Calculations on the reaction GeCl4(g) → GeCl3* + Cl* (dissociative adsorption) at two top atoms that surface each other across a trough (bare Si and bare Si) on otherwise H-terminated Si(110) (1.25 nm² cell) with r2SCAN+rVV10 yield a d(Ge–Si) at the TS (bond formed) of 4.09 Å, a d(Cl–Si) at the TS (bond formed) of 2.73 Å, a TS bond length of the Ge–Cl bond that is cleaved of 2.24 Å and a ν<sub>i</sub>(TS), lower bound of 80 cm^-1.